[rev-vdW-DF2//r2SCAN+rVV10] amorphous SiO2 with an OH coverage of 4.1 nm⁻², etch step (*O)2SiF2 + HF(g) → (*O)SiF3 + *OH (HF breaking the Si-O back bond, with a neighbouring group of the surface as the proton's relay; once the site has reacted with 1 HF), four-coordinate silicon site, initial bond distances 1.57 and 1.57 Å to fluorine, 1.61 and 1.61 Å to oxygen, 1.45 nm² cell (remark: r2SCAN+rVV10 missed its lab check on barriers; a higher saddle may lie on the way; one patch of a glass that a learned potential made; one site of one small amorphous model; the surface is metastable, as it has a lower form): activation energy from the adsorbed state = 1.76 eV, ETS relative to the separated reactants = 1.03 eV, reverse activation barrier, Ea,rev = 1.55 eV